According to PBEsol + Kubo-Greenwood, chemical (antisite) disorder in SiV$_{3}$ [Pm-3n, #223] (degree of long-range order η = 0.75, 1 for perfect order, 0 for a random alloy, no lattice vibrations, isotropic average) (remark: not checked against measurements) has a residual resistivity ρ$_{0}$ of 107 micro-ohm cm. At the r²SCAN + Kubo-Greenwood on PBEsol geometries level, Co lattice sites left vacant at random in AlCo [Pm-3m, #221] (12% of Co sites, equivalent to 6.1 per 100 total lattice sites, no thermal vibrations, isotropic average) (remark: not checked against measurements) shows a residual resistivity ρ$_{0}$ of 77.1 micro-ohm cm and a concentration-normalised residual resistivity of the defects of 13 μΩ cm per % of sites. At the PBEsol + Kubo-Greenwood level, amorphous Cu50Si50 (melt-quenched, atoms at rest) (remark: the same calculation in r2SCAN missed its lab check on glasses; a learned potential made the glass) shows a residual resistivity ρ$_{0}$ of 127 micro-ohm cm. At the LDA + Kubo-Greenwood on PBEsol geometries level, phosphorus atoms randomly occupying silicon lattice sites in MoSi$_{2}$ [I4/mmm, #139] (5% of Si sites, equivalent to 3.2 per 100 total lattice sites, no thermal vibrations, isotropic average) (remark: not checked against measurements; over 15% unsure, as the sampled cells differ; the extrapolation to zero broadening is over 20% unsure; unreliable and perhaps mostly an artifact, as the method gives even the perfect crystal a sizable resistivity; the host has few or slow carriers, so it may be off severalfold) shows a residual resistivity ρ$_{0}$ of 12.1 micro-ohm cm and a concentration-normalised residual resistivity of the defects of 3.8 μΩ cm per % of sites. At the PBEsol + Kubo-Greenwood level, amorphous Cu80Al20 (melt-quenched, atoms at rest) (remark: the same calculation in r2SCAN missed its lab check on glasses; one sample is partly crystalline; a learned potential made the glass) shows a residual resistivity ρ$_{0}$ of 36.9 micro-ohm cm. At the PBEsol + Kubo-Greenwood level, C atoms randomly occupying interstitial sites in Co [P6$_{3}$/mmc, #194] (c = 3.1/100 per lattice site, FM starting guess, static ions, averaged over current directions, 1/ρ = 1/ρ_↑ + 1/ρ_↓) (remark: not checked against measurements; spin mixing could raise it; functionals differ widely on it) shows a residual resistivity ρ$_{0}$ of 15.7 micro-ohm cm and a concentration-normalised residual resistivity of the defects of 5.0 μΩ cm per % of sites. At the r²SCAN + Kubo-Greenwood on PBEsol geometries level, chemical (antisite) disorder in AlRu [Pm-3m, #221] (degree of long-range order η = 0.00, 1 for perfect order, 0 for a random alloy, no lattice vibrations, isotropic average) (remark: not checked against measurements; run without spin, though such a defect may be magnetic; a cell changed shape, which a film might not allow) shows a residual resistivity ρ$_{0}$ of 192 micro-ohm cm. At the LDA + Kubo-Greenwood on PBEsol geometries level, chemical (antisite) disorder in PdSi [Pnma, #62] (degree of long-range order η = 0.75, 1 for perfect order, 0 for a random alloy, no lattice vibrations, isotropic average) (remark: not checked against measurements; a cell changed shape, which a film might not allow) shows a residual resistivity ρ$_{0}$ of 142 micro-ohm cm. According to r²SCAN + Kubo-Greenwood on PBEsol geometries, chemical (antisite) disorder in AlY [Cmcm, #63] (degree of long-range order η = 0.00, 1 for perfect order, 0 for a random alloy, no lattice vibrations, isotropic average) (remark: not checked against measurements; even the perfect host changes shape in PBEsol, so it may not keep this structure; the lattice partly rebuilt itself on relaxing; a cell changed shape, which a film might not allow) has a residual resistivity ρ$_{0}$ of 207 micro-ohm cm. At the r²SCAN + Kubo-Greenwood on PBEsol geometries level, chemical (antisite) disorder in Si$_{2}$Ti [Cmcm, #63] (degree of long-range order η = 0.50, 1 for perfect order, 0 for a random alloy, no lattice vibrations, isotropic average) (remark: not checked against measurements; the lattice partly rebuilt itself on relaxing; a cell changed shape, which a film might not allow) shows a residual resistivity ρ$_{0}$ of 156 micro-ohm cm. According to LDA + Kubo-Greenwood on PBEsol geometries, randomly placed P atoms on Mo sites in Mo [Im-3m] (6.0 per 100 lattice sites, atoms at rest, averaged over directions) (remark: not checked against measurements) has a residual resistivity ρ$_{0}$ of 43.8 micro-ohm cm and a concentration-normalised residual resistivity of the defects of 7.3 μΩ cm per % of sites. At the PBEsol + Kubo-Greenwood level, C atoms randomly occupying interstitial sites in Ta [Im-3m, #229] (mean over directions with stationary atoms, 3.0 defects for every 100 sites of the host lattice) (remark: not checked against measurements) shows a residual resistivity ρ$_{0}$ of 15.2 micro-ohm cm and a concentration-normalised residual resistivity of the defects of 5.1 μΩ cm per % of sites. At the PBEsol + Kubo-Greenwood level, N atoms randomly occupying interstitial sites in Al$_{2}$Cu [I4/mcm, #140] (mean over directions with stationary atoms, 2.9 defects for every 100 sites of the host lattice) (remark: not checked against measurements) shows a residual resistivity ρ$_{0}$ of 26.3 micro-ohm cm and a concentration-normalised residual resistivity of the defects of 9.2 μΩ cm per % of sites. According to r²SCAN + Kubo-Greenwood on PBEsol geometries, randomly placed Pt atoms on Si sites in PtSi [Pnma] (12.0 per 100 lattice sites, or 24% of the Si sites, atoms at rest, averaged over directions) (remark: not checked against measurements; the perfect host distorts too; part may come from the host's own distortion; the lattice partly rebuilt itself on relaxing; a cell changed shape, which a film might not allow) has a residual resistivity ρ$_{0}$ of 165 micro-ohm cm and a concentration-normalised residual resistivity of the defects of 14 μΩ cm per % of sites. According to LDA + Kubo-Greenwood on PBEsol geometries, Si lattice sites left vacant at random in Si$_{2}$V [P6$_{2}$22, #180] (18% of Si sites, equivalent to 12.2 per 100 total lattice sites, no thermal vibrations, isotropic average) (remark: not checked against measurements; the host has few or slow carriers, so it may be off severalfold; the lattice partly rebuilt itself on relaxing; a cell changed shape, which a film might not allow) has a residual resistivity ρ$_{0}$ of 204 micro-ohm cm and a concentration-normalised residual resistivity of the defects of 17 μΩ cm per % of sites. At the LDA + Kubo-Greenwood on PBEsol geometries level, silicon atoms randomly occupying iridium lattice sites in Ir [Fm-3m, #225] (mean over directions with stationary atoms, 12.0 defects for every 100 sites of the host lattice) (remark: not checked against measurements) shows a residual resistivity ρ$_{0}$ of 56.5 micro-ohm cm and a concentration-normalised residual resistivity of the defects of 4.7 μΩ cm per % of sites. At the r²SCAN + Kubo-Greenwood on PBEsol geometries level, O atoms randomly occupying interstitial sites in Al$_{3}$Ti [I4/mmm, #139] (D0₂₂ structure, 12.0 defects per 100 lattice sites, static lattice, directionally averaged) (remark: not checked against measurements) shows a residual resistivity ρ$_{0}$ of 184 micro-ohm cm and a concentration-normalised residual resistivity of the defects of 15 μΩ cm per % of sites. At the LDA + Kubo-Greenwood on PBEsol geometries level, nickel atoms randomly occupying aluminum lattice sites in Al$_{3}$Ni$_{2}$ [P-3m1, #164] (5% of Al sites, equivalent to 3.0 per 100 total lattice sites, no thermal vibrations, isotropic average) (remark: not checked against measurements; over 15% unsure, as the sampled cells differ) shows a residual resistivity ρ$_{0}$ of 36.8 micro-ohm cm and a concentration-normalised residual resistivity of the defects of 12 μΩ cm per % of sites. According to r²SCAN + Kubo-Greenwood on PBEsol geometries, O atoms randomly occupying interstitial sites in Si$_{2}$W [I4/mmm, #139] (mean over directions with stationary atoms, 5.8 defects for every 100 sites of the host lattice) (remark: not checked against measurements; over 15% unsure, as the sampled cells differ; the extrapolation to zero broadening is over 20% unsure; the cells have too few levels near the Fermi level for a sure extrapolation; the host has few or slow carriers, so it may be off severalfold) has a residual resistivity ρ$_{0}$ of 286 micro-ohm cm and a concentration-normalised residual resistivity of the defects of 49 μΩ cm per % of sites. At the LDA + Kubo-Greenwood on PBEsol geometries level, tantalum atoms randomly occupying silicon lattice sites in Si$_{2}$Ta [P6$_{2}$22, #180] (5% of Si sites, equivalent to 3.2 per 100 total lattice sites, no thermal vibrations, isotropic average) (remark: not checked against measurements) shows a residual resistivity ρ$_{0}$ of 116 micro-ohm cm and a concentration-normalised residual resistivity of the defects of 37 μΩ cm per % of sites. According to PBEsol + Kubo-Greenwood, Al$_{2}$Y in amorphous form (quenched from the liquid, stationary atoms) (remark: the same calculation in r2SCAN missed its lab check on glasses; a learned potential made the glass) has a residual resistivity ρ$_{0}$ of 167 micro-ohm cm. At the LDA + Kubo-Greenwood on PBEsol geometries level, Ru lattice sites left vacant at random in RuSi [Pm-3m, #221] (12% of Ru sites, equivalent to 6.1 per 100 total lattice sites, no thermal vibrations, isotropic average) (remark: not checked against measurements) shows a residual resistivity ρ$_{0}$ of 38.9 micro-ohm cm and a concentration-normalised residual resistivity of the defects of 6.3 μΩ cm per % of sites. According to PBEsol + Kubo-Greenwood, randomly placed Ta vacancies in TaN [P-6m2] (5.9 per 100 lattice sites, or 12% of the Ta sites, atoms at rest, averaged over directions) (remark: not checked against measurements; unreliable and perhaps mostly an artifact, as the method gives even the perfect crystal a sizable resistivity; the host has few or slow carriers, so it may be off severalfold) has a residual resistivity ρ$_{0}$ of 530 micro-ohm cm and a concentration-normalised residual resistivity of the defects of 90 μΩ cm per % of sites. According to PBEsol + Kubo-Greenwood, Cu$_{80}$N$_{20}$ in amorphous form (quenched from the liquid, stationary atoms) (remark: the same calculation in r2SCAN missed its lab check on glasses; some light atoms bonded to each other; partly a metal with trapped N2 molecules; its elements have begun to separate, so it may depend on the cell's size; not fully relaxed; a learned potential made the glass) has a residual resistivity ρ$_{0}$ of 204 micro-ohm cm. According to LDA + Kubo-Greenwood on PBEsol geometries, silicon atoms randomly occupying copper lattice sites in Cu [Fm-3m, #225] (mean over directions with stationary atoms, 2.9 defects for every 100 sites of the host lattice) (remark: not checked against measurements) has a residual resistivity ρ$_{0}$ of 7.5 micro-ohm cm and a concentration-normalised residual resistivity of the defects of 2.6 μΩ cm per % of sites. At the PBEsol + Kubo-Greenwood level, randomly placed Al vacancies in Al3Hf [I4/mmm] (D022 structure, 6.2 per 100 lattice sites, or 8% of the Al sites, atoms at rest, averaged over directions) (remark: not checked against measurements) shows a residual resistivity ρ$_{0}$ of 109 micro-ohm cm and a concentration-normalised residual resistivity of the defects of 17 μΩ cm per % of sites. At the LDA + Kubo-Greenwood on PBEsol geometries level, chemical (antisite) disorder in NiSi [Pnma, #62] (degree of long-range order η = 0.90, 1 for perfect order, 0 for a random alloy, no lattice vibrations, isotropic average) (remark: not checked against measurements) shows a residual resistivity ρ$_{0}$ of 58.6 micro-ohm cm. According to r²SCAN + Kubo-Greenwood on PBEsol geometries, tungsten atoms randomly occupying hafnium lattice sites in HfN [Fm-3m, #225] (6% of Hf sites, equivalent to 2.9 per 100 total lattice sites, no thermal vibrations, isotropic average) (remark: not checked against measurements) has a residual resistivity ρ$_{0}$ of 23.0 micro-ohm cm and a concentration-normalised residual resistivity of the defects of 8.0 μΩ cm per % of sites. According to LDA + Kubo-Greenwood on PBEsol geometries, chemical (antisite) disorder in AlCu$_{3}$ [Pmmn, #59] (degree of long-range order η = 0.75, 1 for perfect order, 0 for a random alloy, no lattice vibrations, isotropic average) (remark: not checked against measurements) has a residual resistivity ρ$_{0}$ of 11.4 micro-ohm cm. According to r²SCAN + Kubo-Greenwood on PBEsol geometries, O atoms randomly occupying interstitial sites in NiSi$_{2}$ [Fm-3m, #225] (mean over directions with stationary atoms, 12.1 defects for every 100 sites of the host lattice) (remark: not checked against measurements; many defects may have changed form on relaxing; not fully relaxed) has a residual resistivity ρ$_{0}$ of 250 micro-ohm cm and a concentration-normalised residual resistivity of the defects of 21 μΩ cm per % of sites. According to PBEsol + Kubo-Greenwood, O atoms randomly occupying interstitial sites in Al$_{3}$Sc [Pm-3m, #221] (mean over directions with stationary atoms, 2.9 defects for every 100 sites of the host lattice) (remark: not checked against measurements) has a residual resistivity ρ$_{0}$ of 43.2 micro-ohm cm and a concentration-normalised residual resistivity of the defects of 15 μΩ cm per % of sites. According to LDA + Kubo-Greenwood on PBEsol geometries, O atoms randomly occupying interstitial sites in Pd$_{2}$Si [P-62m, #189] (mean over directions with stationary atoms, 5.8 defects for every 100 sites of the host lattice) (remark: not checked against measurements; part may come from the host's own distortion; many defects may have changed form on relaxing; a cell changed shape, which a film might not allow) has a residual resistivity ρ$_{0}$ of 144 micro-ohm cm and a concentration-normalised residual resistivity of the defects of 25 μΩ cm per % of sites.